First-principles data

When C$_{2}$H$_{5}$(ads) on Rh(111) (1.01 nm² cell) is calculated with rev-vdW-DF2 (remark: a forced packing, past saturation), the work function (9.9 per nm²) is 3.74 eV and the mean Bader charge per adsorbate (9.9 per nm²) is -0.15 e. When the IrCl(CO)$_{3}$/SiCl$_{4}$/H$_{2}$ thermal ALD process for IrSi on Si-terminated IrSi(011) (b < a < c) (doses: 10 Pa for 2 s then 100 Pa for 10 s then 100 Pa for 10 s, with 5 s purges) is calculated with a mean-field microkinetic model on rev-vdW-DF2 (worse than guessing on published processes) (remark: this model missed its lab check; growth from the precursor alone may be false; the model has no sink for the precursor's carbon, so any that stays limits growth; some by-products' volatility is assumed; saturation is unsure, as dense layers rebuild the surface; no growth of IrSi, with solid C favoured; that may be false, as this functional puts deposition too far uphill), the net Ir growth per cycle (100 °C) is 0.00 atoms/nm² and the net Si growth per cycle (100 °C) is 0.00 atoms/nm². We ran HSE06 ΔSCF on r²SCAN geometries on an O atom (of a hydroxyl; neighbours Zn at 1.96 Å (which has 4 O), Zn at 2.14 Å (5 O), Ga at 2.30 Å (6 O); H at 0.983 Å; 0.98 Å from the defect) at interstitial H (charge +1; as a hydroxyl; nearest metals Ga at 2.5 Å, Zn at 2.5 Å, Zn at 2.7 Å, Ga at 2.8 Å and Ga at 3.0 Å) in non-crystalline InGaZnO$_{4}$ (remark: a learned potential made the glass; includes a lasting rearrangement of the glass; without the cell's charged background, about 0.2 eV higher per unit of positive charge) and found that its core-level O 1s binding-energy shift (relative to its element's mean in the defect-free film) is 0.72 eV. When the reaction SiH2Cl2(g) → SiHCl2* + H* (dissociative adsorption) at the two atoms of one dimer (bare Si and bare Si) on clean Si$_{0.5}$Ge$_{0.5}$(001)-(2×1) surface, pseudomorphically strained to Si (−2.0% strain) (2.36 nm² cell) is calculated with r²SCAN+rVV10 (remark: this method missed its lab check on barriers; one random arrangement of the alloy), the activation barrier (from the adsorbed state) is 0.26 eV, the transition-state energy (relative to the separated reactants) is -0.21 eV, the reverse barrier is 2.12 eV and the overall barrier (largest rise from any state to a later one) is 0.26 eV. We ran ωB97X-D3(BJ) on the product complex of the gas-phase protolysis Ir(acac)3 + HCl → Ir(acac)2Cl + Hacac (singlet; Hacac: acetylacetone (enol), acac: acetylacetonate) and found that its Ir-O distance (bond that the reaction breaks) is 2.06 Å, its Ir-O Mayer bond order (bond that the reaction breaks) is 0.38, its H-Cl distance (bond that the reaction breaks) is 4.17 Å, its H-Cl Mayer bond order (bond that the reaction breaks) is 0.00, its Ir-Cl distance (bond that the reaction forms) is 2.33 Å and its Ir-Cl Mayer bond order (bond that the reaction forms) is 0.80. When the reaction B-O + H2O → B-OH + H-O of one molecule with one B-O bond in borosilicate glass with four B to 15 Si (modelled as Si30B8O72) (at one 1.36 Å bond picked for a low transition state, with the attacked B bonded to 3 O, and the leaving O to 1 B and 1 Si at an angle of 141° to the bond, at the transition state) is calculated with r²SCAN+rVV10 (remark: the glass is a bond-switching model), the Bader charge of the attacked B is 2.44 e, the Bader charge of the leaving O is -1.54 e, the Bader charge of the molecule's O is -1.36 e and the Bader charge of the transferred H is 0.65 e. When N on O's site next to interstitial H in alpha-quartz SiO2 (space group P3221) (charge -1, spin 1/2, about C1 symmetry, nucleus: O with 2 Si at 1.59 to 1.66 Å, 2.58 Å from the atom with the most spin) is calculated with hybrid DFT (HSE06) (remark: this charge is never the stable one), the isotropic ¹⁷O hyperfine coupling a is -145 MHz, the axial ¹⁷O hyperfine coupling b (A∥ = a + 2b) is -5.54 MHz, the quadrupole coupling eQVzz/h of ¹⁷O is -5.58 MHz, the field-gradient asymmetry η is 0.27, the net spin on the atom (in its Voronoi cell) is 0.056 electrons and the net s spin on the atom (in its PAW sphere) is 0.015 electrons. When an N atom (in C12H30HfN3; bonded to 2 C and Hf; one of 3 alike) of the adsorbed product of the step O-H* + Hf(NEt2)4 → O-Hf(NEt2)3* + HNEt2 on hydroxylated alpha-phase Al$_{2}$O$_{3}$ (0001) with 15.3 × 10¹⁴ bridging OH groups per cm² (coverage 0.73 per nm²) is calculated with r²SCAN ΔSCF on r²SCAN+rVV10 geometries (remark: not checked against measurements; the product may have lower forms), the core-level N 1s binding-energy shift (relative to N bonded to 2 C and Hf in gaseous Hf(NEt2)4) is -1.37 eV, the initial-state part of the N 1s shift (relative to N bonded to 2 C and Hf in gaseous Hf(NEt2)4) is -0.72 eV and the final-state (screening) part of the N 1s shift (relative to N bonded to 2 C and Hf in gaseous Hf(NEt2)4) is -0.65 eV.